First-principles data

4H-silicon carbide [P63mc], Ge_Si-Al_Si pair by HSE06 hybrid DFT -> association energy ((Al_Si-Ge_Si)^0 from Al_Si^0 + Ge_Si^0, positive if bound) 0.00 eV, association energy ((Al_Si-Ge_Si)^1- from Al_Si^1- + Ge_Si^0, positive if bound) -0.05 eV